First-principles data

When H₂S adsorbed on the bare (0001) facet of Co (coverage 1.19 per nm², intact) is calculated with vdW-DF2 (remark: the same calculation in r2SCAN+rVV10 missed its lab check; at best metastable, as a reacted form is lower in r2SCAN+rVV10), the adsorption energy (negative if bound) is -0.39 eV.

When interstitial hydrogen in amorphous indium gallium zinc oxide (In:Ga:Zn = 1:1:4) (156-atom sample no. 6) is calculated with HSE06 + transition-state theory with r2SCAN prefactors (remark: a learned potential made the glass; the activation energy is too high, to judge by measurements), the log10 of the defect diffusivity in cm²/s, charge +1, 100 °C is -17.1, the log10 of the defect diffusivity in cm²/s, charge +1, 200 °C is -13.7, the log10 of the defect diffusivity in cm²/s, charge +1, 300 °C is -11.4 and the log10 of the defect diffusivity in cm²/s, charge +1, 400 °C is -9.9.

When gaseous TaF5(NCMe) (name: (acetonitrile)pentafluorotantalum) is calculated with PBE0-D3(BJ)//ωB97X-D3(BJ) (remark: not checked against measurements), the vertical IE is 12.86 eV, the adiabatic ionisation potential (AIP) for forming the rearranged cation is 11.64 eV, the adiabatic electron affinity is 1.26 eV and the vertical photodetachment energy of the anion is 3.08 eV.

We ran DD-r2SCAN on Al replacing Si in α-quartz silicon dioxide (P3₂21) (in its lowest form at each charge) (remark: not checked against measurements) and found that its relaxation volume in charge state -1 with the Fermi level at the valence band maximum is 9.9 Å3, its relaxation volume in charge state -1 with the Fermi level at the conduction band minimum is -10.8 Å3, its linear strain dependence of the formation energy under in-plane biaxial tension on (001), defect charge -1, Fermi level pinned at the valence band edge is -47 meV/%, its strain derivative of the defect formation energy for uniaxial stress along [100] (tensile strain positive), charge state -1, EF at the VBM, minimum over defect orientations is -29 meV/% and its max. dE_f/dε over orientations (uniaxial stress ∥ [100], tensile ε > 0, q = -1, EF = E_VBM) is -3 meV/%.